Simulation summary

r2SCAN on HSE06 geometries run on α-Al2O3 (R-3c), nearest-neighbor Si_Al–V_Al pair, charge +1, spin 3/2, about C3 symmetry, nucleus: Al with 6 O at 1.82 to 2.00 Å, 1.93 Å from the atom with the most spin, mean of 3 alike (remark: the ground state is unsure; the isotropic part lacks core polarization) finished: ²⁷Al Fermi contact coupling A_iso = -7.32 MHz, ²⁷Al anisotropic hyperfine constant b (A∥ = a + 2b) = 0.38 MHz
optB88-vdW on rev-vdW-DF2 geometries run on adsorbate-free Ru(0001) surface, ordered monolayer of the thiol C7H8S (R-SH → RS* + ½ H2, R = benzyl), 4.54 molecules per square nanometre, with 2 in the computational cell (remark: this kind of calculation missed its lab check; such changes were mostly too negative; noisy by about 0.05 eV) finished: ΔWF upon coating = -1.75 eV
r2SCAN on HSE06 geometries run on HfZrO4 (Pc), Fe on Hf's site, polar orthorhombic phase, Hf and Zr in alternate (001) planes, charge -1, spin 5/2, about C1 symmetry, nucleus: Hf with 7 O at 2.03 to 2.30 Å, 3.71 Å from the atom with the most spin finished: Voronoi spin population of the atom = 0.005 electrons
hybrid DFT (HSE06) run on cubic diamond (C), nearest-neighbor Ge_C–V_C pair, lowest-energy configuration for each charge state finished: defect relaxation volume in charge state -2 at E_F = E_VBM = 5.7 Å³, charge-state -2 relaxation volume, Fermi level pinned to the conduction band edge = 4.0 Å³, sensitivity of the defect formation energy to biaxial tensile strain in the (001) plane, charge state -2, electron chemical potential at the VBM = -296 meV/%, dE_f/dε for uniaxial stress ∥ [110] (ε > 0 in tension, q = -2, E_F = E_VBM, min. over orientations) = -314 meV/%, maximum strain derivative of the defect formation energy over orientations, uniaxial tension along [110], charge state -2, Fermi level at the VBM = 21 meV/%